We ran r2SCAN on V2Au (C2/m) and found that its average DOS within approximately ±0.2 eV of the Fermi level is 0.941 states/eV per atom.

When Rb2LiAsF6 (Fm-3m) (-1.2% uniaxial strain along [001]) is calculated with r2SCAN, the strain energy is 0.252 meV atom⁻¹ and the axial stress under uniaxial loading (tensile positive) is -0.470 GPa.